Calculated properties

formula & symmetry & case & observed & functional & remark & result \\
\hline
Au$_{4}$In$_{7}$Bi & P-43m, No. 215 & neutral Va$_{\mathrm{In}}$ defect (site 3 of 3), supercell size: 24 atoms & - & DFT-HSE06 & - & mean density of states in a window of roughly ±0.4 eV centred on E$_{F}$ 0.313 states/eV per atom \\
Ti$_{2}$Sn (001) & Pnma, No. 62 & 17.1 Å slab & - & PET-OMat-S (machine-learned potential) & - & specific surface energy 1.68 J/m2 \\
YNiGa2 & Cmcm & (001) surface, 9.9 Å film & - & DFT-r2SCAN & - & specific surface energy 1.61 J/m2 \\
La$_{5}$RuTe$_{4}$ & - & (001)-oriented slab, about 10 Å thick, orientation given in the ordered crystal's axes, with iron in place of the outermost ruthenium & - & DFT-r2SCAN & - & mean density of states in a window of roughly ±0.2 eV centred on E$_{F}$ 0.612 states/eV per atom \\
La$_{3}$RuIn & P6$_{3}$/mmc, No. 194 & - & - & DFT-r2SCAN & - & cell volume per atom 30.1 Å^3/atom \\
MgZrTiO$_{5}$ & Cm, No. 8 & neutral Va$_{\mathrm{Zr}}$ defect (site 2 of 2), supercell size: 48 atoms & - & DFT-HSE06 & doubtful: a hybrid seldom loses a moment, so this one has probably kept a false state from its start & theoretical largest gap near E$_{F}$ 2.579 eV; theoretical ε(lowest unoccupied) − ε(highest occupied) 2.579 eV; net spin magnetic moment per cell 0.000 μB; maximum local spin moment 0.769 μB \\
Cs$_{3}$Rb$_{2}$AuBi$_{2}$ & R-3m, No. 166 & - & - & DFT-HSE06 & - & theoretical largest gap near E$_{F}$ 0.991 eV; theoretical ε(lowest unoccupied) − ε(highest occupied) 0.991 eV \\
Au$_{2}$GaTe$_{3}$ (010) & Cc, No. 9 & 19.7 Å slab & - & TASK & - & mean density of states in a window of roughly ±0.2 eV centred on E$_{F}$ 0.418 states/eV per atom \\
GaAl2PAs2 & Immm & (100) surface, 5.4 Å film & - & DFT (LDA) & doubtful: it includes the strain energy of another functional's geometry & specific surface energy 1.06 J/m2 \\
LaIr$_{2}$CoAl$_{4}$ & R-3m, No. 166 & neutral Va$_{\mathrm{Al}}$ defect (13-fold site), 32-atom supercell, elemental reference states & - & SevenNet-l3i5 (machine-learned potential) & - & formation energy E$_{f}$ 3.32 eV \\
InGa3Sb4 & R3m & neutral Sb vacancy (site 5 of 8), 48-atom cell, from the pure elements & - & SOGGA & doubtful: it includes the strain energy of another functional's geometry & formation energy E$_{f}$ 1.78 eV \\
MgCd$_{4}$S$_{3}$Se$_{2}$ & R3m, No. 160 & - & - & DFT-HSE06 & - & heat of formation -0.92 eV/atom \\
SrPdTe (110) & I4$_{1}$md, No. 109 & 14.1 Å slab & - & optB88-vdW & - & EA 3.42 eV \\
Y$_{3}$CuAl$_{3}$Si$_{2}$ & P-62m, No. 189 & - & - & DFT-r2SCAN & - & heat of formation -0.70 eV/atom \\
TiAgZnIn (110) & P4mm, No. 99 & 6.3 Å slab & - & DFT-HSE06 & - & theoretical band gap 0.00 eV \\
GeSi$_{5}$ (10-11) & R32, No. 155 & H-passivated thin film, t = 11.1 Å & - & HISS & - & theoretical band gap 2.07 eV \\
In4Ga3AlN8 & Cmm2 & Pb substituting for In (site 3 of 3), 1 in 8 & - & vdW-DF3-opt1 & doubtful: it includes the strain energy of another functional's geometry & ΔE$_{sub}$ 2.02 eV \\
gallium phosphide & P4$_{2}$/mnm, No. 136 & - & GaP (sphalerite, F-43m): band gap = 2.24 eV (298 K) & GW (G₀W₀@HSE06) & - & theoretical band gap 2.15 eV \\
Sr2HfS4 & Pbam & (100) surface, 7.3 Å film & - & rev-vdW-DF2 & doubtful: it includes the strain energy of another functional's geometry & specific surface energy 1.01 J/m2 \\
In5Ga3S8 & Cm & - & - & r²SCAN+D3(BJ) & doubtful: it includes the strain energy of another functional's geometry & energy of mixing ΔE$_{mix}$ (reference states: GaS and InS, both in space group P63/mmc) 19.48 meV atom⁻¹ \\
VMn$_{2}$Zn & P4/mmm, No. 123 & neutral vanadium antisite on the zinc site, supercell size: 32 atoms & - & WC & doubtful & mean density of states in a window of roughly ±0.4 eV centred on E$_{F}$ 0.638 states/eV per atom; spin polarisation of the electronic states near the Fermi level -18.58 %; net spin magnetic moment per cell 25.37 μB; maximum local spin moment 2.589 μB \\
Ti$_{3}$Fe$_{8}$Al & P3m1, No. 156 & neutral Al$_{\mathrm{Fe}}$ defect (site 2 of 4), 36-atom supercell, elemental reference states & - & DFT-HSE06 & doubtful: it includes the strain energy of another functional's geometry & formation energy E$_{f}$ -0.18 eV \\
RuPtNiAl$_{3}$ & P4mm, No. 99 & - & - & WC & - & mean density of states in a window of roughly ±0.4 eV centred on E$_{F}$ 0.321 states/eV per atom \\
Rb2AgAuH6 & I4/mmm & - & - & MS-PBEl & doubtful & effective mass of electrons 0.87 m_0 \\